1. rhombohedral Ca2Ni3As (No. 166): PET-OMat-S (machine-learned potential) enthalpy of formation -0.39 eV/atom
2. monoclinic C6Cl2N2S4 (No. 14), under biaxial strain of +1.2% in the (001) plane: rVV10 conduction-band effective mass 1.50 mₑ
3. tetragonal Rb2SrCdSb2 (No. 115): DFT-HSE06 calculated smallest direct gap 1.149 eV, hole effective mass m_h* harmonically averaged over directions 0.708 mₑ
4. orthorhombic CrPt2 (No. 63): vdW-DF-cx (remark: doubtful: it includes the strain energy of another functional's geometry) enthalpy of formation -0.14 eV/atom
5. Nb6Fe7 (R-3m), at 8 GPa: HISS calculated bandgap energy 0.00 eV
6. monoclinic Fe2CoMn3 (No. 10), P = 12 GPa: MEAM (force field) volume per atom 11.1 A^3/atom
7. hexagonal Na6FeS4 (No. 186): DFT-r2SCAN net magnetization 0.36 μB/atom
8. hexagonal RhCo3 (No. 187): DFT-HSE06 DOS within ~0.2 eV of E_F 0.377 states/eV per atom, spin polarisation near the Fermi level -23.99 %, maximum site-projected spin moment 2.147 Bohr magnetons
9. hexagonal VRuGa (No. 194), cell parameters taken from VNiGa: DFT-HSE06 DOS within ~0.2 eV of E_F 0.394 states/eV per atom, Voigt–Reuss–Hill shear modulus 74.88 GPa, modulus of elasticity (Hill average) 207.9 GPa, elastic tensor component C11 539.6 GPa, elastic tensor component C12 337.2 GPa, elastic tensor component C13 143.2 GPa
10. monoclinic Ge4H8N2S2 (No. 15): DFT-HSE06 calculated bandgap energy 3.53 eV
11. rhombohedral Pb3SnMgTe5 (No. 160), -3% uniaxial deformation along [11-20], cell otherwise fixed: DFT (LDA) calculated bandgap energy 0.32 eV
12. C4H8N10O8 (P-1): DFT (LDA) (remark: doubtful) hole effective mass m_h* harmonically averaged over directions 7.336 mₑ
13. orthorhombic In2GeS (No. 43): DFT-r2SCAN lattice parameter along the a axis 8.498 Å, b-axis lattice constant 8.498 Å, lattice constant c 12.32 Å, calculated density 4.993 g/cc, ⟨d_NN⟩ 2.610 Å
14. monoclinic W5Ag3 (No. 12): DFT-r2SCAN enthalpy of formation 0.70 eV/atom
15. monoclinic TaVS4 (No. 12): HSEsol net magnetization 0.33 μB/atom
16. monoclinic Sr2ZnO2I2 (No. 12): DFT (LDA) compression modulus 46 GPa